AgBi2 (space group R-3m) / DFT (PBE) (remark: without LO-TO splitting) / highest-frequency Γ mode without LO–TO splitting 109 cm⁻¹
ordered NaTa0.5Nb0.5O3 (space group R3) / DFT (PBE) / mean atomic volume 12.3 Å³ per atom